DFT results

According to ωB97X-D3(BJ), gaseous Sb(CF3)3⁺ (doublet, cation of: tris(trifluoromethyl)antimony) has a zero-point energy of 1.143 eV.

At the ωB97X-D3(BJ) level, gaseous SiCl(NH3)⁻ (triplet, in loosely held pieces, anion of: amminechlorosilicon) shows a zero-point energy of 1.001 eV, a lowest harmonic vibrational frequency of 68 cm-1 and a maximum harmonic wavenumber ν̃_max of 3590 cm-1.

At the ωB97X-D3(BJ) level, gaseous Al(NEt2)3 (name: tris(diethylamido)aluminium) shows a zero-point energy of 11.449 eV.

According to ωB97X-D3(BJ), gaseous HfCl(NMe2) (name: chloro(dimethylamido)hafnium) has a zero-point energy of 2.261 eV.

According to ωB97X-D3(BJ), gaseous InMe2(OSiH3)⁺ (doublet, cation of: dimethyl(siloxo)indium) has a zero-point energy of 2.700 eV.

According to ωB97X-D3(BJ), gaseous MoF5(OH) (name: pentafluoro(hydroxo)molybdenum) has a zero-point energy of 0.698 eV, a lowest harmonic vibrational frequency of 107 cm-1 and a maximum harmonic wavenumber ν̃_max of 3882 cm-1.

At the ωB97X-D3(BJ) level, gaseous RuCl2(OH) (name: dichloro(hydroxo)ruthenium) (remark: a ground state's spin is unsure) shows a zero-point energy of 0.417 eV, a lowest harmonic vibrational frequency of 60 cm-1 and a maximum harmonic wavenumber ν̃_max of 3852 cm-1.

At the ωB97X-D3(BJ) level, gaseous Zr(SH) (name: (sulfanyl)zirconium) (remark: a ground state's spin is unsure; the neutral has a lower form) shows a zero-point energy of 0.218 eV.

At the ωB97X-D3(BJ) level, gaseous GaCl2(Me-amd)⁺ (doublet, cation of: dichloro(N,N'-dimethylacetamidinato)gallium) shows a zero-point energy of 3.630 eV.

At the ωB97X-D3(BJ) level, gaseous AlCl2(NC4H8)⁺ (doublet, cation of: dichloro(pyrrolidino)aluminium) shows a zero-point energy of 3.325 eV.

At the ωB97X-D3(BJ) level, gaseous Zr(OH)4 (name: tetrahydroxozirconium) shows a zero-point energy of 1.303 eV.

At the ωB97X-D3(BJ) level, gaseous RhCl(PF3)2⁺ (doublet, cation of: chlorobis(trifluorophosphine)rhodium) shows a zero-point energy of 0.654 eV.

According to ωB97X-D3(BJ), gaseous CH2FCH2F⁻ (doublet, in loosely held pieces, anion of: 1,2-difluoroethane) (remark: the ion is at best metastable) has a zero-point energy of 1.454 eV, a lowest harmonic vibrational frequency of 42 cm-1 and a maximum harmonic wavenumber ν̃_max of 3180 cm-1.

At the ωB97X-D3(BJ) level, gaseous Rh(EtCp)2⁺ (singlet, cation of: bis(ethylcyclopentadienyl)rhodium) shows a zero-point energy of 7.797 eV.

According to ωB97X-D3(BJ), gaseous MoCl(OEt)⁺ (quartet, cation of: chloro(ethoxo)molybdenum) has a zero-point energy of 1.961 eV.

At the ωB97X-D3(BJ) level, gaseous OsS3⁺ (doublet, cation of: osmium trisulfide) shows a zero-point energy of 0.141 eV.